GGA-PBEsol predicts that HfTi2In [P4/mmm] has a frequency of the lowest Γ-point optical mode (negative values denote imaginary frequencies) of 122.9 cm^-1.
rVV10 predicts that CdSbO2F [P21/m] has a frequency of the lowest Γ-point optical mode (negative values denote imaginary frequencies) of -35.78 cm^-1.
GGA-PBEsol gives Co2RhAl3 [Cmmm] a frequency of the lowest Γ-point optical mode (negative values denote imaginary frequencies) of 148.3 cm^-1.
MACE-MPA-0+D3(BJ) (machine-learned potential) gives Rb2InLaI6 [R3] (at 1 GPa) (remark: doubtful: it relaxed to a cell whose proportions differ from the given one's by over 8%) a frequency of the lowest Γ-point optical mode (negative values denote imaginary frequencies) of 20.02 cm^-1.
HSE predicts that SrLaLiSSe2 [Cmcm] has a frequency of the lowest Γ-point optical mode (negative values denote imaginary frequencies) of 50.60 cm^-1.
GGA-PBEsol gives BaCu2In [R-3m] a frequency of the lowest Γ-point optical mode (negative values denote imaginary frequencies) of 56.37 cm^-1, a ρph(300 K) in the ab plane of 19.35 uOhm cm, a phonon-limited electrical resistivity ρc at room temperature of 114.6 uOhm cm, an electron-phonon coupling parameter of 0.548 and an average distance an electron travels between collisions at room temperature of 5.643 nm.
rev-vdW-DF2 gives Li2IrSb [F-43m] a frequency of the lowest Γ-point optical mode (negative values denote imaginary frequencies) of 135.4 cm^-1.
r²SCAN predicts that SrCa3S4 [P4/mmm] has a frequency of the lowest Γ-point optical mode (negative values denote imaginary frequencies) of 75.93 cm^-1, an average electronic part of the relative permittivity of 4.503, a n∞ (orientational average) of 2.122 and a Δn (ne − no) of 0.001.
PET-OMAD-S (machine-learned potential) gives TaV2SiC4 [P3m1] a frequency of the lowest Γ-point optical mode (negative values denote imaginary frequencies) of 77.24 cm^-1.
r²SCAN predicts that LiVCoAl [F-43m] (+1.2% biaxial strain in the (001) plane) has a frequency of the lowest Γ-point optical mode (negative values denote imaginary frequencies) of 230.3 cm^-1.
r²SCAN gives AlTe [Fm-3m] (-0.75% uniaxial strain along [001]) a frequency of the lowest Γ-point optical mode (negative values denote imaginary frequencies) of 116.9 cm^-1.
r2SCAN+rVV10 gives PdTeO3 [P21/m] a frequency of the lowest Γ-point optical mode (negative values denote imaginary frequencies) of 87.93 cm^-1.
r²SCAN gives δ-Al3Ni2 [P-3m1] (-2% uniaxial strain along [11-20]) a frequency of the lowest Γ-point optical mode (negative values denote imaginary frequencies) of 207.8 cm^-1.
HSE predicts that Pb2ZnO3 [Immm] has a frequency of the lowest Γ-point optical mode (negative values denote imaginary frequencies) of -158.9 cm^-1.
HSE gives ordered MgS0.25Te0.75 [Amm2] a frequency of the lowest Γ-point optical mode (negative values denote imaginary frequencies) of 43.10 cm^-1.
r²SCAN predicts that ordered Rb0.5K0.5O [C2/c] (+0.75% uniaxial strain along [001]) has a frequency of the lowest Γ-point optical mode (negative values denote imaginary frequencies) of 66.81 cm^-1.